Computed values

According to DSH, scheelite-type strontium molybdate(VI) (at 12 GPa) has a theoretical bandgap energy of 6.71 eV.